First-principles data

r²SCAN+rVV10 predicts that beta-strontium carbodiimide has a D_calc of 3.12 g/cm³, an E_compound − E_competing phases of -391 meV atom⁻¹ and a cohesive energy E_c of 5.82 eV/atom. When Hg3Se2Cl2 (I213) is measured, the density is 7.65 g/cm³ (cubic, X-ray density). r2SCAN gives Hg3Se2Cl2 in I213, no. 199 a D_calc of 7.12 g/cm³ and a cohesive energy E_c of 1.86 eV/atom. Measurements on YAlO3 (Pnma) find a density of 5.37 g/cm³ (298 K, Ce-activated). r2SCAN predicts that YAP (yttrium monoaluminate) has a D_calc of 5.35 g/cm³, an E_compound − E_competing phases of -2 meV atom⁻¹ and a cohesive energy E_c of 6.89 eV/atom. Experiment gives ThB4 (P4/mbm) a density of 8.5 g/cm³ (given as specific gravity) and a cohesive energy of 6.38 eV per atom (tetragonal, atomization energy from thermochemical data at 298 K). PBE gives thorium tetraboride (ThB4) in P4/mbm, no. 127 a D_calc of 8.44 g/cm³, an E_compound − E_competing phases of -143 meV atom⁻¹, a cohesive energy E_c of 6.88 eV/atom and an electronic DOS g(E_F) of 0.23 per eV per atom. r2SCAN predicts that AcThB2C2 in C2/m, no. 12 has a D_calc of 8.25 g/cm³, a cohesive energy E_c of 6.62 eV/atom and an electronic DOS g(E_F) of 0.306 per eV per atom. r2SCAN gives Cs4Sb2O5 in Cm, no. 8 a D_calc of 4.72 g/cm³ and a cohesive energy E_c of 3.65 eV/atom. r²SCAN+rVV10 predicts that Y4CuSe3 in I4/mmm, no. 139 has a D_calc of 5.77 g/cm³, an E_compound − E_competing phases of 50 meV atom⁻¹, a cohesive energy E_c of 5.28 eV/atom and an electronic DOS g(E_F) of 0.69 per eV per atom. PBE predicts that SrNiSn3 in I4mm, no. 107 has a D_calc of 6.61 g/cm³, an E_compound − E_competing phases of -25 meV atom⁻¹, a cohesive energy E_c of 3.61 eV/atom and an electronic DOS g(E_F) of 0.39 per eV per atom.